Computed values

Crystal & System & Functional & Remark & Result \\
\hline
cleavage of the Si-C bond of SiF$_{3}$-CH$_{2}$Cl by water in aqueous solution, with SiF$_{3}$-CH$_{2}$Cl as a cluster model of a low-k film as made or after a plasma & 3 additional explicit water molecules, pure water, associative mechanism & LC-ωPBE-D3(BJ)/SMD//B3LYP-D4 & this method missed its lab check & effective activation Gibbs energy at 25 °C (maximum rise above the lowest preceding minimum, reactants included) 138.6 kJ/mol; log10 of the reaction rate per bond in 1/s from the Eyring equation for pure water at 25 °C -11.5 \\
[Hf(C$_{6}$H$_{4}$O$_{2}$)(OH)(H$_{2}$O)$_{4}$]+ (solvent: water) & pentagonal bipyramidal, singlet, ligand bound by 2 phenolic O; ligand, in any protonation state: catecholate & ωB97M-V/SMD//B3LYP-D4 with 12 explicit outer waters & - & net IAO charge on the outer-sphere waters 0.28 e \\